Formula	Symmetry	Method	Total magnetic moment per atom [Bohr magnetons per atom]
UOs	P63/mmc	r2SCAN	0.9
manganese chromium sulfide (MnCrS2)	C2/m, monoclinic	r2SCAN	0.2
scandium vanadium fluoride (ScVF6)	Fm-3m, cubic	r2SCAN	0.0
iron aluminum chromium oxide (FeAl2CrO6)	R3, rhombohedral	r2SCAN	0.2
NaAgAs	Cmcm	r2SCAN	0.0
Ti2O3(SO4)	Pna21, orthorhombic	HSE06	0.0
Tl2PbCdTe4	I222	r2SCAN+rVV10	0.0
thallium oxyfluoride (TlOF)	P63mc, hexagonal	optB86b-vdW	0.0
lithium cerium nickel arsenide (LiCeNi4As4)	Cmmm, orthorhombic	r2SCAN	0.1
AgHSe	Ama2, orthorhombic	r2SCAN	0.0
potassium hexachloroplumbate (K2PbCl6)	Fm-3m, cubic	HSEsol	0.0
cesium potassium arsenide (Cs2KAs)	P4/nmm, tetragonal	r2SCAN+rVV10	0.0